Calculated properties

According to LDA, CoAg (space group Pm-3m) (remark: doubtful) has a mean Fermi velocity ⟨vF⟩ of 2.998 10⁵ m/s.
At the PBE level, IrAl3 (space group Pm-3m) (remark: doubtful) shows a mean Fermi velocity ⟨vF⟩ of 9.363 10⁵ m/s.
At the PBEsol level, tungsten carbide (space group P6₃mc, hexagonal) (in the WN lattice) shows a mean Fermi velocity ⟨vF⟩ of 3.892 10⁵ m/s.
According to PBEsol, AlGaNSb (space group P3m1, trigonal) (remark: doubtful) has a mean Fermi velocity ⟨vF⟩ of 7.885 10⁵ m/s.